## trigonal HfTaNb2C2 in P3m1, No. 156
WC results
remark: doubtful: it includes the strain energy of another functional's geometry
energy of formation: -0.59 eV/atom

## Bi2AsSe2 in C2/m
SevenNet-l3i5 (machine-learned potential) results
volume: 29.6 Å³/atom

## TaTe2H in R3m
PBEsol on HSE06 bands+SOC results
electron mobility at 300 K (mean over directions): 1154 cm²/(V s)
electron mobility at 300 K (in the basal plane): 1111 cm²/(V s)
electron mobility at 300 K (along c): 1242 cm²/(V s)

## orthorhombic Mo2CoB2 in Immm, No. 71
HISS results
volume: 9.8 Å³/atom

## HfZr2Ni in P4/mmm
HSE06 results
theoretical band gap: 0.00 eV

## hexagonal CaNiSi2 in P6_3/mmc, No. 194
MACE-MPA-0 (machine-learned potential) results
shear modulus (Hill average): 49.18 GPa
Young's modulus (Hill average): 125.3 GPa
elastic constant C11: 204.5 GPa
elastic constant C12: 94.80 GPa
elastic constant C13: 45.81 GPa
elastic constant C33: 110.0 GPa

## rhombohedral ordered InAs0.8Sb0.2 in R3m, No. 160
PBEsol results
remark: without LO-TO splitting
top optical phonon: 216 cm-1

## CuGeSbTe in R3m, on the lattice of CuGeAsTe
v2-sregTM results
density of states within about 0.2 eV of the Fermi level: 0.166 states/eV per atom
mean Fermi velocity: 5.337 10⁵ m/s